Within optB88-vdW, a neutral C interstitial in BaCaMgZn (F-43m) (32-atom cell) is found to have an electronic density of states near the Fermi level (within about 0.4 eV) of 0.798 states/eV per atom.

Within LDA, a Cl-on-S substitution (Cl_{S}) in ordered Hf₂Se₀.₅S₀.₅ (P6̄m2) (1/4 substitution) is found to have an electronic density of states near the Fermi level (within about 0.4 eV) of 0.555 states/eV per atom.

A neutral N monovacancy (V_{N}) in ordered Ta₀.₅Nb₀.₅N (P3̄m1) (supercell size: 36 atoms) was studied in MS-PBEl, where its electronic density of states near the Fermi level (within about 0.4 eV) equals 0.363 states/eV per atom.

Within r²SCAN, a neutral Pd monovacancy (V_{Pd}) (next to 8 Cu) in Pd₃NiCu₂ (P4/mmm) (supercell size: 24 atoms) is found to have an electronic density of states near the Fermi level (within about 0.4 eV) of 0.647 states/eV per atom, a spin polarisation near the Fermi level of -47.32 %, a net spin magnetic moment per cell of 5.831 μ_B and a largest on-site spin moment of 1.092 μ_B.

Sr₃Rh₈B₆ (Fmmm) was studied in HSE, where its electronic density of states near the Fermi level (within about 0.4 eV) equals 0.210 states/eV per atom.

CuCrSnSe₄ (Imma) was studied in LDA, where its electronic density of states near the Fermi level (within about 0.4 eV) equals 0.333 states/eV per atom, its spin polarisation near the Fermi level equals 23.40 % and its largest on-site spin moment equals 2.877 μ_B.

Within r²SCAN, MgLa₃Al₂ (P3̄m1) is found to have an electronic density of states near the Fermi level (within about 0.4 eV) of 0.686 states/eV per atom.

The neutral H interstitial (Hᵢ) in AuAg₁₄Zn (Amm2) (supercell size: 32 atoms) was studied in HISS, where its electronic density of states near the Fermi level (within about 0.4 eV) equals 0.210 states/eV per atom.

Within r2SCAN+SOC, a Ni-on-Pt substitution (Ni_{Pt}) (site 3 of 3) in Pt₅Au (P4/mmm) (with 20% nickel) is found to have an electronic density of states near the Fermi level (within about 0.4 eV) of 0.993 states/eV per atom, a largest on-site spin moment of 0.995 μ_B and a magnitude of the largest atomic orbital magnetic moment of 0.072 μ_B.

A neutral As monovacancy (V_{As}) in Ga₂NAs (R3m) (supercell size: 28 atoms) was studied in r²SCAN, where its electronic density of states near the Fermi level (within about 0.4 eV) equals 0.096 states/eV per atom.

AgGePS (R3m) was studied in LDA, where its electronic density of states near the Fermi level (within about 0.4 eV) equals 0.137 states/eV per atom.

Within LDA, Ba₃Pd₃Cu (C2/m) is found to have an electronic density of states near the Fermi level (within about 0.4 eV) of 0.385 states/eV per atom.